We ran PBE on a film with its surfaces parallel to the (100) planes of IrO2 (film thickness ~9 Å) and found that its work function is 6.27 eV.

We ran PBE+D3(BJ) on the point defect Pb_Bi in BiSbBr6 [#146] (1 of 4 replaced) (remark: doubtful: the moment doesn't fit the electron count, so bands are partly filled on this k-mesh) and found that its calculated widest gap near the Fermi level is 2.324 eV and its calculated gap between filled and empty levels is 0.000 eV.